triclinic C₁₄H₁₄BrNO (space group P1̄, no. 2) by r2SCAN+rVV10 => effective electron mass at 15° to the a direction 4.9 m₀, electron effective mass at 11° from [011̄] 7.2 m₀
KCuO (space group I4/mmm) by DFT-r2SCAN => effective mass of conduction electrons within the a–b plane 0.48 m₀, conduction-band effective mass along c 5.0 m₀